Relaxed structures from a DFT study of an O vacancy near the interface of HfO2 on Ga-terminated GaAs(001)

They can include metastable forms and reference structures, such as a clean host or a free molecule. Learned potentials proposed many of the starting structures, and made any amorphous part.

A periodic cell (As40Ga48H2Hf38O86), relaxed in r2SCAN:
214
Lattice="11.3358 0 0 0 11.3358 0 0.2078 -0.655 27.7449" pbc="T T T"
Ga 8.169 0.073 0.319
Ga 5.39 8.317 0.284
Ga 2.617 5.462 0.424
Ga 3.291 10.851 0.389
Ga 10.992 2.87 0.495
Ga 0.412 8.051 0.608
Ga 8.636 5.295 0.821
As 4.435 1.273 1.647
As 7.137 9.583 1.655
As 9.826 1.203 1.797
As 7.034 3.861 1.824
As 1.384 3.958 1.838
As 4.233 6.772 1.79
As 1.618 9.707 1.845
As 10.06 6.897 1.932
Ga 2.947 2.52 3.136
Ga 0.065 11.13 3.143
Ga 5.754 11.108 3.091
Ga 5.748 5.404 3.189
Ga 8.567 8.341 3.225
Ga 8.522 2.644 3.303
Ga 0.091 5.439 3.337
Ga 2.9 8.224 3.287
As 1.478 1.196 4.591
As 7.134 1.16 4.64
As 4.293 4.022 4.603
As 7.149 6.871 4.603
As 4.352 9.706 4.599
As 10.004 9.748 4.623
As 9.981 4.028 4.702
As 1.505 6.856 4.728
Ga 5.738 2.628 6.022
Ga 5.758 8.305 6.028
Ga 2.907 11.112 6.013
Ga 0.102 2.616 6.054
Ga 2.947 5.441 6.087
Ga 8.556 5.48 6.063
Ga 0.073 8.326 6.065
Ga 8.592 11.154 6.062
As 4.327 1.217 7.432
As 7.165 9.727 7.448
As 10.018 1.232 7.493
As 1.512 4.033 7.47
As 7.148 4.057 7.49
As 4.357 6.899 7.485
As 9.98 6.911 7.46
As 1.499 9.735 7.498
Ga 0.086 5.481 8.83
Ga 0.093 -0.167 8.932
Ga 5.76 -0.171 8.853
Ga 2.965 2.653 8.863
Ga 8.604 2.659 8.906
Ga 5.763 5.504 8.931
Ga 2.942 8.322 8.908
Ga 8.573 8.337 8.866
As 7.174 1.225 10.303
As 1.579 1.273 10.302
As 4.342 4.065 10.333
As 10.025 4.121 10.305
As 1.509 6.849 10.265
As 7.176 6.973 10.333
As 4.372 9.779 10.315
As 9.936 9.763 10.301
Ga 11.378 8.283 11.575
Ga 3.002 -0.108 11.748
Ga 5.785 2.647 11.724
Ga 0.202 2.747 11.663
Ga 8.615 5.571 11.711
Ga 8.504 -0.201 11.806
Ga 2.905 5.466 11.76
Ga 5.806 8.436 11.781
As 1.498 9.689 12.895
As 10.103 1.312 12.954
As 7.204 4.14 13.109
As 4.363 6.961 13.068
As 9.993 6.992 13.147
As 4.426 1.302 13.267
As 1.522 4.062 13.283
As 7.071 9.82 13.393
Ga 11.229 10.908 14.169
Ga 8.624 2.604 14.319
Ga 5.586 5.383 14.43
Ga 2.791 8.262 14.362
Ga 0.291 5.819 14.481
Ga 8.781 8.548 14.621
Ga 3.25 2.915 14.681
Ga 6.053 0.333 14.892
O 9.827 10.028 15.036
O 7.607 1.303 15.09
O 1.627 6.992 15.051
O 4.265 4.353 15.304
H 3.301 9.33 15.422
O 0.641 -0.091 15.844
O 9.107 3.029 16.077
O 6.014 5.95 16.138
O 3.169 1.974 16.226
O 8.302 7.694 16.222
O 11.185 5.496 16.283
O 10.968 8.205 16.501
O 5.602 9.019 16.609
O 5.914 0.837 16.731
O 3.467 7.203 16.945
Hf 10.506 10.26 17.043
Hf 1.399 6.992 17.124
Hf 1.756 0.918 17.184
Hf 7.914 1.56 17.208
O 0.868 2.772 17.231
Hf 4.247 5.234 17.226
Hf 10.505 3.828 17.301
Hf 6.533 7.498 17.296
O 8.798 -0.135 17.367
O 3.468 -0.196 17.473
Hf 3.816 9.191 17.522
O 2.248 5.178 17.723
Hf 9.773 7.34 17.803
O 1.742 8.949 17.815
Hf 4.673 1.506 18.187
O 9.324 5.356 18.202
O 11.429 0.289 18.329
O 4.129 3.54 18.354
O 9.415 2.374 18.535
O 5.322 6.22 18.618
O 7.957 7.886 18.73
O 10.29 9.164 18.802
O 6.715 2.153 18.852
O 0.186 6.946 18.873
Hf 2.012 3.607 18.974
O 2.501 1.61 19.111
O 11.348 4.011 19.232
O 4.795 8.656 19.216
O 4.968 0.386 19.735
Hf 0.9 9.01 19.703
Hf 10.505 1.231 19.933
Hf 9.688 4.875 20.128
O 2.492 7.332 20.067
O 2.624 10.139 20.16
O 7.715 4.48 20.346
Hf 4.464 6.865 20.429
O 8.704 0.72 20.634
Hf 8.042 8.3 20.648
Hf 7.585 2.44 20.738
Hf 4.782 10.054 20.742
O 2.296 4.527 20.77
O 0.168 10.808 20.763
O 6.458 7.136 20.98
O 0.699 1.968 21.149
O 9.17 6.629 21.137
Hf 2.22 0.478 21.214
O 9.691 2.997 21.155
O 5.048 4.949 21.244
O 6.769 9.833 21.166
O 11.146 5.243 21.631
Hf 1.472 6.439 21.576
O 0.478 8.245 21.583
O 9.263 9.511 21.663
O 3.434 2.142 21.97
Hf 6.861 5.446 22.023
O 4.406 8.357 21.96
O 3.99 -0.208 22.199
O 6.72 1.291 22.348
Hf 7.983 -0.358 22.38
Hf 3.58 4.066 22.363
Hf 11.337 3.324 22.523
O 3.215 6.229 22.477
O 7.372 3.589 22.608
Hf 11.063 9.955 22.688
O 1.544 -0.433 22.919
Hf 9.999 6.442 23.159
O 9.811 0.217 23.25
O 7.926 6.669 23.283
O 1.835 3.873 23.481
Hf 4.42 1.107 23.638
O 0.683 6.524 23.637
O 9.924 4.412 23.67
Hf 4.189 7.623 23.825
O 10.121 8.421 23.806
O 5.552 5.921 23.855
O 4.821 3.299 24.022
O 11.439 2.152 24.116
O 7.532 10.34 24.172
Hf 7.105 2.665 24.341
O 5.832 8.304 24.749
O 2.462 8.403 24.698
O 4.313 10.528 24.666
O 2.757 1.313 24.756
O 6.01 1.042 24.898
O 11.424 10.321 24.888
Hf 2.26 10.454 24.952
O 3.397 6.068 25.142
Hf 10.321 0.787 25.18
O 8.896 2.309 25.206
Hf 7.243 6.825 25.192
O 7.154 4.463 25.275
O 9.43 6.368 25.3
Hf 1.657 2.93 25.35
Hf 1.475 6.593 25.472
Hf 4.927 4.784 25.564
Hf 6.142 10.255 25.565
Hf 9.715 4.378 25.711
Hf 9.917 8.834 25.718
O 0.434 4.66 25.751
O 7.989 8.449 26.181
O 0.388 1.723 26.505
O 3.223 3.876 26.512
O 9.535 10.704 26.544
O 11.455 7.869 26.567
O 5.851 6.287 26.678
O 2.316 10.655 26.845
O 6.891 0.086 27.179
H 8.401 5.343 27.184
O 4.878 9.195 27.247
Ga 5.978 1.927 27.493
O 1.861 6.26 27.527
O 10.007 3.507 27.584

A periodic cell (As40Ga48H2Hf38O86, charge +1, net moment 1 μB), relaxed in r2SCAN:
214
Lattice="11.3358 0 0 0 11.3358 0 0.2078 -0.655 27.7449" pbc="T T T"
Ga 8.294 0.358 0.272
Ga 5.498 8.288 0.255
Ga 3.375 10.84 0.289
Ga 11.015 3.077 0.397
Ga 5.897 2.717 0.495
Ga 2.513 5.566 0.507
Ga 0.398 8.165 0.594
Ga 8.664 5.595 0.751
As 7.189 9.76 1.54
As 4.352 1.281 1.69
As 9.945 1.362 1.763
As 4.22 6.87 1.786
As 1.669 9.805 1.809
As 1.332 4.063 1.905
As 7.164 4.172 1.965
As 10.121 7.024 2.005
Ga 0.133 11.244 3.115
Ga 5.807 11.166 3.095
Ga 2.913 2.656 3.175
Ga 8.597 8.513 3.179
Ga 8.591 2.713 3.298
Ga 5.709 5.595 3.265
Ga 2.914 8.327 3.281
Ga 0.095 5.545 3.407
As 1.504 1.279 4.609
As 7.166 1.25 4.611
As 4.313 4.115 4.612
As 7.18 7.034 4.595
As 4.374 9.797 4.587
As 10.05 9.868 4.596
As 9.981 4.12 4.726
As 1.54 6.957 4.742
Ga 2.938 -0.142 6.018
Ga 8.623 -0.096 6.041
Ga 5.766 2.705 6.012
Ga 5.773 8.411 6.036
Ga 0.11 2.696 6.061
Ga 2.96 5.528 6.098
Ga 8.552 5.584 6.056
Ga 0.089 8.419 6.053
As 4.361 1.289 7.419
As 10.001 6.989 7.44
As 7.196 9.818 7.433
As 10.032 1.3 7.484
As 1.529 4.105 7.459
As 7.163 4.134 7.472
As 4.381 6.977 7.474
As 1.522 9.806 7.483
Ga 5.784 -0.105 8.844
Ga 2.985 2.716 8.84
Ga 0.095 5.543 8.814
Ga 8.585 8.399 8.844
Ga 0.104 -0.114 8.911
Ga 8.616 2.723 8.89
Ga 5.774 5.567 8.911
Ga 2.948 8.378 8.897
As 1.597 1.318 10.255
As 7.194 1.281 10.291
As 4.355 4.126 10.303
As 10.043 4.17 10.283
As 1.522 6.893 10.251
As 7.193 7.019 10.301
As 4.396 9.822 10.283
As 9.96 9.8 10.278
Ga 0.23 2.782 11.623
Ga 11.381 8.307 11.566
Ga 3.004 -0.077 11.691
Ga 5.794 2.707 11.689
Ga 2.918 5.504 11.744
Ga 8.625 5.612 11.677
Ga 5.801 8.447 11.748
Ga 8.518 -0.181 11.771
As 10.136 1.323 12.89
As 1.536 9.698 12.852
As 7.206 4.203 13.08
As 4.371 6.984 13.067
As 9.994 6.997 13.137
As 4.408 1.343 13.18
As 1.543 4.081 13.254
As 7.099 9.791 13.341
Ga 11.24 10.895 14.088
Ga 8.646 2.637 14.201
Ga 5.603 5.427 14.449
Ga 2.784 8.267 14.363
Ga 0.292 5.809 14.456
Ga 3.277 2.94 14.645
Ga 8.765 8.502 14.646
Ga 6.022 0.283 14.703
O 7.577 1.301 14.865
O 1.626 6.979 15.046
O 9.885 9.949 14.951
O 4.3 4.357 15.298
H 3.286 9.291 15.454
O 0.654 -0.141 15.767
O 9.124 2.948 16
O 3.183 1.974 16.181
O 11.163 5.422 16.247
O 6.016 5.976 16.169
O 8.287 7.738 16.302
O 5.9 0.724 16.535
O 10.933 8.104 16.496
O 5.565 8.995 16.627
Hf 7.892 1.434 16.926
O 3.462 7.181 17.003
Hf 10.549 10.17 16.953
Hf 1.745 0.897 17.092
Hf 1.391 6.95 17.115
O 8.827 -0.217 17.187
O 0.812 2.726 17.166
Hf 4.262 5.216 17.236
Hf 10.471 3.811 17.252
O 3.442 -0.236 17.374
Hf 6.506 7.511 17.37
Hf 3.813 9.162 17.579
O 2.237 5.119 17.652
O 1.717 8.931 17.777
Hf 9.756 7.331 17.885
Hf 4.643 1.452 18.008
O 11.452 0.227 18.236
O 9.254 5.306 18.247
O 4.121 3.49 18.3
O 6.666 2.182 18.455
O 9.261 2.274 18.521
O 5.332 6.167 18.666
O 7.928 7.858 18.841
O 10.337 9.146 18.764
Hf 2.012 3.565 18.919
O 0.193 6.884 18.862
O 2.504 1.568 19.013
O 11.306 3.941 19.166
O 4.902 8.611 19.234
O 5.048 0.355 19.578
Hf 0.938 8.993 19.678
Hf 10.635 1.101 19.861
O 2.499 7.347 20.036
Hf 7.791 2.267 20.098
Hf 9.682 4.798 20.144
O 2.715 10.154 20.131
O 8.812 0.515 20.433
Hf 4.451 6.848 20.469
O 2.309 4.575 20.651
Hf 4.835 10.088 20.736
O 0.2 10.743 20.719
O 7.726 4.192 20.763
Hf 7.96 8.177 20.767
O 9.761 2.831 20.995
O 0.791 1.897 21.072
O 9.224 6.595 21.081
Hf 2.326 0.488 21.224
O 5.005 4.87 21.239
O 6.435 6.95 21.218
O 6.792 9.82 21.179
O 11.146 5.151 21.537
Hf 1.448 6.383 21.518
O 0.465 8.194 21.525
O 9.26 9.452 21.644
O 3.454 2.178 21.881
O 4.373 8.399 21.902
Hf 8.121 -0.332 22.249
O 4.216 -0.071 22.238
Hf 6.717 5.229 22.213
Hf 3.49 4.076 22.34
Hf 11.277 3.201 22.433
O 3.227 6.265 22.431
Hf 11.105 9.866 22.657
O 1.618 10.789 22.82
Hf 10.009 6.359 23.097
O 9.89 0.168 23.19
O 1.655 3.935 23.234
O 7.933 6.458 23.288
O 9.842 4.286 23.485
O 0.649 6.44 23.541
O 6.304 2.409 23.571
Hf 4.534 1.318 23.69
Hf 3.998 7.755 23.804
O 10.086 8.361 23.751
O 0.217 2.081 24.045
O 5.696 5.314 23.993
O 7.394 10.453 23.991
O 3.876 3.344 24.294
O 5.864 7.899 24.54
O 4.217 9.783 24.453
O 2.16 8.311 24.566
O 2.758 1.101 24.696
O 11.458 10.232 24.835
Hf 2.276 10.369 24.852
Hf 1.842 2.97 25.138
O 3.348 6.14 25.138
Hf 10.521 0.736 25.175
Hf 7.336 6.479 25.244
O 5.618 0.561 25.264
O 9.071 2.118 25.297
O 9.533 6.268 25.259
Hf 6.066 9.792 25.31
Hf 7.045 2.186 25.415
Hf 1.381 6.536 25.445
Hf 9.751 4.199 25.526
O 7.703 4.328 25.48
O 0.539 4.595 25.589
Hf 4.73 4.695 25.72
Hf 9.85 8.774 25.656
O 7.88 8.38 25.995
O 0.46 1.807 26.477
O 9.495 10.665 26.45
O 11.359 7.87 26.573
O 5.688 3.072 26.681
O 3.041 3.931 26.674
O 5.815 6.221 26.683
O 2.403 10.553 26.753
O 5.041 9.221 27.192
O 7.355 0.997 27.302
O 9.982 3.73 27.545
H 8.193 5.919 27.47
O 1.796 6.332 27.527

A periodic cell (As40Ga48H2Hf38O86, charge +2), relaxed in r2SCAN:
214
Lattice="11.3358 0 0 0 11.3358 0 0.2078 -0.655 27.7449" pbc="T T T"
Ga 5.967 2.524 0.044
Ga 5.488 8.303 0.191
Ga 8.205 0.109 0.308
Ga 2.63 5.483 0.39
Ga 3.321 10.796 0.36
Ga 11.012 2.877 0.476
Ga 0.415 8.057 0.588
Ga 8.666 5.292 0.652
As 4.39 1.289 1.586
As 7.155 9.614 1.599
As 4.263 6.803 1.698
As 9.855 1.216 1.783
As 7.096 3.923 1.789
As 1.388 3.992 1.803
As 10.016 6.908 1.844
As 1.637 9.704 1.826
Ga 2.932 2.584 3.122
Ga 0.09 11.137 3.133
Ga 5.778 11.133 3.055
Ga 5.717 5.445 3.151
Ga 8.57 8.359 3.187
Ga 8.546 2.619 3.289
Ga 0.062 5.464 3.281
Ga 2.924 8.228 3.255
As 4.36 9.734 4.549
As 1.495 1.214 4.561
As 7.131 1.173 4.615
As 4.305 4.044 4.574
As 7.151 6.884 4.557
As 10.012 9.752 4.589
As 9.97 4.054 4.661
As 1.498 6.866 4.672
Ga 0.098 2.633 6.027
Ga 5.743 2.647 6.014
Ga 8.553 5.497 6.046
Ga 0.081 8.334 6.043
Ga 5.757 8.326 5.998
Ga 2.916 11.129 5.998
Ga 8.597 11.156 6.041
Ga 2.933 5.461 6.059
As 4.331 1.233 7.413
As 1.507 4.049 7.443
As 9.982 6.924 7.438
As 7.164 9.739 7.426
As 10.014 1.244 7.464
As 7.152 4.073 7.472
As 4.346 6.921 7.451
As 1.501 9.747 7.47
Ga 5.76 -0.156 8.847
Ga 2.964 2.67 8.846
Ga 0.081 5.492 8.822
Ga 0.087 -0.16 8.91
Ga 8.605 2.668 8.901
Ga 5.759 5.527 8.905
Ga 2.931 8.336 8.901
Ga 8.569 8.345 8.856
As 7.17 1.24 10.306
As 1.572 1.283 10.272
As 4.344 4.089 10.308
As 10.021 4.134 10.303
As 1.494 6.863 10.264
As 7.168 6.982 10.322
As 4.37 9.79 10.303
As 9.933 9.77 10.29
Ga 0.208 2.752 11.649
Ga 11.353 8.286 11.595
Ga 2.985 -0.096 11.725
Ga 5.786 2.687 11.722
Ga 2.912 5.485 11.746
Ga 8.605 5.583 11.716
Ga 8.496 -0.206 11.805
Ga 5.788 8.435 11.78
As 10.101 1.318 12.939
As 1.494 9.694 12.887
As 7.194 4.185 13.144
As 4.344 6.977 13.086
As 4.41 1.326 13.23
As 9.955 6.995 13.19
As 1.543 4.068 13.261
As 7.081 9.78 13.402
Ga 11.19 10.883 14.136
Ga 8.633 2.623 14.299
Ga 2.769 8.282 14.387
Ga 5.606 5.471 14.5
Ga 0.291 5.799 14.453
Ga 3.28 2.949 14.67
Ga 6.041 0.307 14.786
Ga 8.734 8.497 14.756
O 7.598 1.294 15.011
O 9.827 9.976 15.043
O 1.584 7.01 15.067
O 4.305 4.37 15.329
H 3.276 9.285 15.494
O 0.609 -0.125 15.816
O 9.1 2.973 16.112
O 3.137 2.014 16.226
O 11.178 5.41 16.249
O 5.955 6.084 16.22
O 8.223 7.815 16.451
O 5.882 0.818 16.623
O 10.836 8.113 16.583
O 5.501 9.061 16.727
Hf 10.506 10.219 17.023
Hf 1.709 0.914 17.113
Hf 7.857 1.512 17.097
Hf 1.323 6.971 17.121
O 3.405 7.215 17.072
O 0.796 2.754 17.222
Hf 4.217 5.251 17.237
O 8.812 -0.124 17.331
Hf 10.464 3.867 17.3
O 3.405 -0.203 17.378
Hf 6.434 7.587 17.511
O 2.196 5.145 17.674
Hf 3.735 9.197 17.667
O 1.63 8.971 17.759
Hf 9.676 7.409 18.026
Hf 4.617 1.463 18.07
O 11.393 0.331 18.29
O 4.089 3.51 18.321
O 9.283 5.364 18.306
O 6.623 2.177 18.701
O 9.193 2.425 18.708
O 5.302 6.104 18.71
O 10.318 9.219 18.85
Hf 2.01 3.57 18.905
O 0.185 6.945 18.931
O 7.876 7.933 19.016
O 2.501 1.557 19.075
O 11.324 3.954 19.224
O 4.941 8.531 19.243
O 5.053 0.247 19.552
Hf 0.905 8.972 19.681
Hf 10.569 1.175 19.935
O 2.527 7.331 20.028
O 2.717 10.076 20.015
Hf 9.733 4.824 20.19
Hf 7.735 2.347 20.367
O 8.735 0.592 20.547
Hf 4.469 6.771 20.475
O 2.338 4.537 20.683
Hf 4.881 10.004 20.711
O 0.249 10.777 20.737
O 7.8 4.335 20.862
O 9.382 6.665 21.048
Hf 7.991 8.185 20.988
Hf 2.277 0.42 21.102
O 0.769 1.904 21.139
O 9.793 2.883 21.152
O 6.393 6.976 21.18
O 5.114 4.81 21.324
O 6.78 9.859 21.397
Hf 1.5 6.434 21.517
O 11.236 5.17 21.596
O 0.512 8.234 21.592
O 9.278 9.544 21.76
O 3.365 2.097 21.928
O 4.348 8.373 21.942
O 4.1 -0.162 22.086
Hf 3.529 4.019 22.297
Hf 6.77 5.359 22.314
Hf 8.097 -0.236 22.405
O 7.186 1.787 22.449
O 3.249 6.209 22.431
Hf 11.367 3.263 22.485
Hf 11.135 9.95 22.68
O 1.648 -0.464 22.882
Hf 10.084 6.459 23.098
O 7.981 6.933 23.084
O 9.945 0.285 23.202
O 1.849 3.824 23.481
O 9.909 4.425 23.533
Hf 4.232 1.099 23.623
O 0.73 6.482 23.589
Hf 4.157 7.693 23.805
O 10.23 8.42 23.82
O 4.791 3.308 23.899
O 5.514 6.06 23.873
O 11.343 2.282 24.204
O 7.633 10.577 24.25
O 7.296 4.516 24.351
Hf 7.054 2.52 24.498
O 5.878 8.421 24.622
O 4.233 10.45 24.574
O 2.398 8.391 24.688
O 5.821 0.965 24.833
O 2.658 1.283 24.79
O 11.428 10.351 24.877
Hf 2.219 10.422 24.97
Hf 7.276 6.95 25.051
Hf 10.329 0.8 25.19
O 3.403 6.087 25.152
O 9.402 6.341 25.193
O 8.863 2.295 25.281
Hf 1.645 2.96 25.373
Hf 1.494 6.601 25.45
Hf 4.95 4.727 25.521
Hf 6.102 10.301 25.505
Hf 9.773 4.352 25.569
O 0.445 4.688 25.704
Hf 9.956 8.871 25.709
O 8.006 8.498 26.104
O 6.077 3.107 26.35
O 0.418 1.679 26.509
O 3.24 3.876 26.488
O 6.012 6.254 26.544
O 9.574 -0.616 26.558
O 11.447 7.872 26.555
H 8.322 5.123 26.938
O 2.334 10.623 26.855
O 6.954 0.236 27.137
O 4.957 9.212 27.177
O 10.075 3.518 27.499
O 1.853 6.263 27.503

A periodic cell (As40Ga48H2Hf38O86), relaxed in r2SCAN:
214
Lattice="11.3358 0 0 0 11.3358 0 0.2078 -0.655 27.7449" pbc="T T T"
Ga 8.302 0.358 0.239
Ga 5.518 8.317 0.244
Ga 3.367 10.857 0.224
Ga 5.917 2.678 0.428
Ga 11.051 3.051 0.376
Ga 2.517 5.542 0.474
Ga 0.399 8.158 0.587
Ga 8.679 5.577 0.765
As 7.195 9.774 1.542
As 4.348 1.285 1.659
As 9.937 1.369 1.752
As 4.216 6.881 1.756
As 1.669 9.821 1.771
As 1.34 4.06 1.901
As 7.154 4.146 1.936
As 10.118 7.032 2.007
Ga 0.124 11.248 3.093
Ga 5.801 11.174 3.076
Ga 2.919 2.658 3.161
Ga 5.701 5.594 3.229
Ga 2.912 8.338 3.25
Ga 8.589 8.519 3.178
Ga 8.588 2.717 3.29
Ga 0.099 5.549 3.396
As 1.498 1.283 4.593
As 7.156 1.256 4.604
As 4.311 4.123 4.601
As 7.167 7.031 4.58
As 4.364 9.805 4.572
As 10.045 9.877 4.59
As 9.976 4.128 4.717
As 1.539 6.973 4.727
Ga 2.925 -0.139 6.007
Ga 8.611 -0.09 6.037
Ga 5.759 2.714 6.006
Ga 8.542 5.59 6.048
Ga 0.081 8.426 6.045
Ga 5.759 8.415 6.023
Ga 0.102 2.7 6.051
Ga 2.954 5.539 6.088
As 4.344 1.298 7.407
As 1.516 4.116 7.449
As 9.987 6.999 7.432
As 7.179 9.824 7.429
As 10.019 1.311 7.481
As 7.153 4.144 7.47
As 4.367 6.99 7.472
As 1.506 9.817 7.48
Ga 5.763 -0.093 8.841
Ga 2.969 2.723 8.836
Ga 0.077 5.551 8.81
Ga 8.568 8.405 8.845
Ga 0.085 -0.103 8.915
Ga 8.604 2.733 8.896
Ga 5.763 5.58 8.911
Ga 2.927 8.389 8.898
As 1.494 6.904 10.249
As 1.576 1.333 10.259
As 7.167 1.3 10.291
As 4.335 4.141 10.293
As 10.028 4.184 10.29
As 7.186 7.022 10.309
As 4.371 9.838 10.281
As 9.934 9.813 10.28
Ga 0.214 2.799 11.638
Ga 11.35 8.315 11.576
Ga 2.973 -0.068 11.704
Ga 5.773 2.74 11.696
Ga 2.892 5.511 11.739
Ga 8.615 5.616 11.711
Ga 5.773 8.45 11.739
Ga 8.484 -0.168 11.775
As 10.096 1.348 12.888
As 1.507 9.695 12.858
As 4.338 6.993 13.044
As 7.178 4.224 13.119
As 4.38 1.381 13.174
As 9.97 7.019 13.174
As 1.52 4.116 13.268
As 7.056 9.795 13.337
Ga 11.171 10.884 14.055
Ga 8.607 2.636 14.241
Ga 2.8 8.301 14.387
Ga 5.587 5.504 14.488
Ga 0.283 5.849 14.509
Ga 6.007 0.322 14.674
Ga 3.276 3.002 14.656
Ga 8.692 8.507 14.695
O 7.607 1.249 14.889
O 9.822 9.954 14.938
O 1.668 6.974 15.085
O 4.308 4.403 15.32
H 3.384 9.27 15.434
O 0.574 -0.12 15.72
O 9.043 2.972 16.038
O 3.14 2.042 16.185
O 5.949 6.114 16.195
O 11.099 5.444 16.265
O 8.226 7.819 16.38
O 5.833 0.835 16.473
O 10.923 8.117 16.488
O 5.496 9.143 16.866
Hf 10.496 10.176 16.94
Hf 1.667 0.919 17.02
Hf 7.843 1.434 16.993
O 0.776 2.767 17.131
Hf 1.439 7.019 17.146
O 3.333 -0.214 17.172
O 8.763 -0.222 17.191
O 3.501 7.278 17.206
Hf 10.417 3.827 17.273
Hf 4.25 5.263 17.277
Hf 6.4 7.595 17.517
O 2.219 5.14 17.623
O 1.701 8.992 17.788
Hf 9.733 7.33 17.881
Hf 3.798 9.346 17.93
Hf 4.564 1.394 17.953
O 11.395 0.264 18.184
O 4.093 3.479 18.283
O 9.249 5.311 18.292
O 9.21 2.269 18.533
O 6.577 1.988 18.613
O 5.364 6.069 18.734
O 10.31 9.155 18.737
Hf 1.995 3.553 18.853
O 0.211 6.931 18.863
O 7.926 7.813 18.914
O 2.492 1.529 18.959
O 4.917 -0.161 19.184
O 11.277 3.901 19.173
O 5.065 8.467 19.396
Hf 0.884 8.952 19.665
Hf 10.598 1.111 19.838
O 2.731 10.059 20.032
O 2.546 7.319 20.061
Hf 7.727 2.185 20.236
Hf 9.645 4.744 20.183
O 8.83 0.461 20.452
O 2.287 4.58 20.586
Hf 4.529 6.766 20.551
O 0.232 10.727 20.667
O 7.727 4.142 20.838
Hf 4.915 10.025 20.829
Hf 7.928 8.054 20.856
O 0.792 1.865 21.044
O 9.748 2.777 21.03
Hf 2.286 0.408 21.14
O 9.28 6.56 21.107
O 5.034 4.752 21.305
O 6.454 6.795 21.366
O 6.792 9.69 21.365
O 11.162 5.097 21.544
Hf 1.463 6.384 21.505
O 0.465 8.169 21.528
O 9.278 9.401 21.596
O 3.451 2.164 21.739
O 4.383 8.362 21.969
O 4.109 -0.085 22.173
Hf 3.407 4.051 22.241
Hf 8.119 -0.374 22.276
Hf 11.267 3.132 22.435
Hf 6.678 4.945 22.431
O 3.237 6.217 22.446
Hf 11.081 9.839 22.63
O 1.611 10.741 22.767
Hf 10.035 6.314 23.093
O 9.929 0.179 23.154
O 1.631 3.902 23.224
O 7.975 6.26 23.331
Hf 4.621 1.435 23.465
O 6.333 2.974 23.526
O 9.901 4.241 23.534
O 0.678 6.431 23.543
O 10.08 8.326 23.735
Hf 4.142 7.654 23.854
O 0.308 1.997 24.028
O 5.573 5.614 24.063
O 7.628 10.386 24.113
O 3.889 3.401 24.22
O 4.324 9.777 24.446
O 2.907 1.103 24.547
O 6.033 8.013 24.55
O 2.278 8.292 24.545
Hf 2.379 10.366 24.733
O 11.491 10.213 24.793
O 5.793 0.714 24.931
Hf 10.545 0.711 25.144
Hf 1.89 2.939 25.097
O 3.341 6.132 25.24
O 9.119 2.147 25.302
Hf 7.105 2.331 25.304
O 9.607 6.28 25.292
Hf 7.381 6.536 25.276
Hf 6.147 9.874 25.304
Hf 1.392 6.562 25.431
O 7.735 4.382 25.479
Hf 9.824 4.24 25.561
O 0.592 4.573 25.59
Hf 9.894 8.788 25.642
Hf 4.743 4.702 25.71
O 7.973 8.364 26.108
O 0.5 1.792 26.46
O 9.576 10.67 26.479
O 5.735 3.068 26.644
O 11.416 7.906 26.564
O 2.455 10.605 26.649
O 3.083 3.878 26.67
O 5.851 6.243 26.697
O 7.306 0.913 27.209
O 5.079 9.262 27.179
H 8.223 5.893 27.475
O 1.767 6.298 27.534
O 10.017 3.723 27.569
